Calculated properties

1. Tl2Mn2AsS6 in No. 12: r2SCAN sizes of spin moments (with spin-orbit coupling, Mn) 3.54 μB, net spin moment (with spin-orbit coupling) 6.98 μB per formula unit
2. CaCe2Te4 in I-42d: r²SCAN+rVV10 sizes of spin moments (with spin-orbit coupling, Ce) 1.03 μB